DFT results

According to r2SCAN+rVV10, Zn3Mg2O8H8Br4Cl2 in P-1 has a shear modulus of 12 GPa and a Young's modulus of 32 GPa.

At the r2SCAN+U+rVV10 level, NiS2O6F2 in P-3 shows a formation energy of -1.63 eV per atom.